compound; space group; theory; result
barium hexafluorotitanate; #166; r²SCAN; "⟨V_Bader⟩(Ba) 23.0 Å^3; ⟨V_Bader⟩(Ti) 6.4 Å^3; ⟨V_Bader⟩(F) 14.2 Å^3"
yttrium monoxide; #166; r²SCAN; "⟨V_Bader⟩(Y) 20.1 Å^3; ⟨V_Bader⟩(O) 16.0 Å^3"
C15H10ClNO2; P-1; r2SCAN+rVV10; "⟨V_Bader⟩(C) 9.9 Å^3; ⟨V_Bader⟩(H) 6.3 Å^3; ⟨V_Bader⟩(O) 18.8 Å^3; ⟨V_Bader⟩(N) 11.5 Å^3; ⟨V_Bader⟩(Cl) 30.8 Å^3"
ZnPt₃O₈; #166; r2SCAN+rVV10; "⟨V_Bader⟩(Zn) 8.9 Å^3; ⟨V_Bader⟩(Pt) 12.5 Å^3; ⟨V_Bader⟩(O) 11.6 Å^3"
Cs₂ZrI₄Cl₂; #12; r2SCAN+rVV10; "⟨V_Bader⟩(Cs) 38.8 Å^3; ⟨V_Bader⟩(Zr) 13.3 Å^3; ⟨V_Bader⟩(I) 48.5 Å^3; ⟨V_Bader⟩(Cl) 33.5 Å^3"
Li₆Br₅Cl; #12; r²SCAN; "⟨V_Bader⟩(Li) 3.9 Å^3; ⟨V_Bader⟩(Br) 36.7 Å^3; ⟨V_Bader⟩(Cl) 32.5 Å^3"
Na₃Ca₂TaO₆; #12; r²SCAN; "⟨V_Bader⟩(Na) 8.4 Å^3; ⟨V_Bader⟩(Ca) 11.4 Å^3; ⟨V_Bader⟩(Ta) 9.2 Å^3; ⟨V_Bader⟩(O) 16.1 Å^3"
Ca3Ag3SiP2; P-62m; r²SCAN; "⟨V_Bader⟩(Ca) 13.3 Å^3; ⟨V_Bader⟩(Ag) 21.2 Å^3; ⟨V_Bader⟩(Si) 21.7 Å^3; ⟨V_Bader⟩(P) 27.4 Å^3"
RbAgCeCl₆; #163; r2SCAN+rVV10; "⟨V_Bader⟩(Rb) 28.6 Å^3; ⟨V_Bader⟩(Ag) 18.9 Å^3; ⟨V_Bader⟩(Ce) 17.7 Å^3; ⟨V_Bader⟩(Cl) 33.7 Å^3"
La₅Ir₂Au₂; #64; r²SCAN; "⟨V_Bader⟩(La) 23.1 Å^3; ⟨V_Bader⟩(Ir) 29.6 Å^3; ⟨V_Bader⟩(Au) 35.6 Å^3"
AgZn₇; #225; r²SCAN; "⟨V_Bader⟩(Ag) 17.4 Å^3; ⟨V_Bader⟩(Zn) 14.1 Å^3"
Ba3Ag2Zn2Sb4; P-3m1; r2SCAN+rVV10; "⟨V_Bader⟩(Ba) 28.3 Å^3; ⟨V_Bader⟩(Ag) 25.8 Å^3; ⟨V_Bader⟩(Zn) 19.9 Å^3; ⟨V_Bader⟩(Sb) 39.2 Å^3"
PaS₃; #11; r2SCAN+rVV10; "⟨V_Bader⟩(Pa) 18.1 Å^3; ⟨V_Bader⟩(S) 24.4 Å^3"
K₂As₂P; #69; r2SCAN+rVV10; "⟨V_Bader⟩(K) 22.4 Å^3; ⟨V_Bader⟩(As) 34.9 Å^3; ⟨V_Bader⟩(P) 34.9 Å^3"
AsSe₂; #12; r2SCAN+rVV10; "⟨V_Bader⟩(As) 20.3 Å^3; ⟨V_Bader⟩(Se) 27.1 Å^3"
Hf₄Fe₂Sn₅; #10; r²SCAN; "⟨V_Bader⟩(Hf) 15.6 Å^3; ⟨V_Bader⟩(Fe) 16.4 Å^3; ⟨V_Bader⟩(Sn) 25.6 Å^3"